Calculated properties

gaseous Mo(CO)5(NMe3), name: pentacarbonyl(trimethylamine)molybdenum by G0W0@ωB97X-D3(BJ)//ωB97X-D3(BJ) (remark: not checked against measurements) => binding energy of occupied level 1 (counted from the highest, with levels of like energy grouped) 7.4 eV, binding energy of occupied level 2 (counted from the highest, with levels of like energy grouped) 7.8 eV, binding energy of occupied level 3 (counted from the highest, with levels of like energy grouped) 10.8 eV, binding energy of occupied level 4 (counted from the highest, with levels of like energy grouped) 13.4 eV, binding energy of occupied level 5 (counted from the highest, with levels of like energy grouped) 13.7 eV, binding energy of occupied level 6 (counted from the highest, with levels of like energy grouped) 13.8 eV
cubic ScAl [Pm$\bar{3}$m], vacancy-assisted Os migration, Os substituting for Sc together with an Sc vacancy as the initial state, whose lowest-energy solute-vacancy complex places Os on an Al site by optB86b-vdW on r²SCAN geometries (remark: the same calculation in r2SCAN missed its lab check) => activation energy of diffusion at a fixed vacancy concentration 1.14 eV
α-cristobalite SiO$_2$(101) with a surface Cl concentration of 4.9 × 10¹⁴ atoms/cm², etch step (*O)2SiCl2 + HF(g) → (*O)SiCl2F + *OH (HF breaking the Si-O back bond; once the site has reacted with 1 HCl), computational cell spanning 1.63 nm² in the surface plane by RPBE//r²SCAN+rVV10 (remark: r2SCAN+rVV10 missed its lab check on barriers) => activation barrier (from the adsorbed state) 1.37 eV, transition-state energy (relative to the separated reactants) 1.54 eV, reverse barrier 0.89 eV, overall barrier (largest rise from any state to a later one) 1.54 eV
OH adsorbed on GaAs(100)-(2×2), ending in As dimers with one H each, non-dissociative adsorption, θ = 0.78 nm⁻² by HSE06-D3//r²SCAN+rVV10 (remark: not checked against measurements; at best metastable, as a reacted form is lower in r2SCAN+rVV10; a bond of the surface opens) => adsorption energy (negative if bound) -2.07 eV
the reaction Al(N(CH3)2)2(EtCp)* → Al(N(CH3)2)2* + (EtCp)* on Al-terminated Ni2Al3(10-11) by rev-vdW-DF2 (remark: this method puts whole depositions too far uphill; an adsorbate's ring lies on the surface, and has nearly left its metal) => reaction energy (each species adsorbed separately) -0.40 eV
isolated W adatom on Mo(110) whose top layer contains Au at a fraction of 1/4 by DFT-PBEsol (remark: not checked against measurements; the adatom is metastable, as it's lower once it enters or rearranges the surface; the added element's arrangement is assumed) => hopping diffusion barrier in the easiest direction 1.506 eV, barrier for exchange with a surface atom 0.924 eV
gallium vacancy in the vicinity of the interface between a pseudomorphic Al$_{0.5}$Ga$_{0.5}$N layer and GaN(0001), interface 2: N-polar GaN(000$\bar{1}$) against Al$_{0.5}$Ga$_{0.5}$N, site 1.6 Å into GaN with 4 N neighbours by HISS (remark: one site in one model; the defect moves or rebonds away from this site; not converged with the cell's size; a broken-symmetry spin state; the same calculation in HSE06 missed its lab check) => effective correlation energy U (charge +2) -0.85 eV
the reaction Rh(EtCp)(chd)* → Rh(cyclo[C(CHCH3)CHCHCHCH])(chd)* + H* on Rh(211) precovered with 7.3 CO per nm², 1.78 nm² cell, chd: 1,3-cyclohexadiene by harmonic transition-state theory on rev-vdW-DF2 (remark: this method missed its lab check on clean surfaces' barriers; may be too fast, as any rise to the separated fragments isn't counted) => log10 of the forward rate constant in s⁻¹ (200 °C) 6.3, log10 of the forward rate constant in s⁻¹ (300 °C) 7.4, log10 of the forward rate constant in s⁻¹ (400 °C) 8.1, log10 of the reaction probability per collision from the gas (300 °C, if the layer doesn't block it) 0.0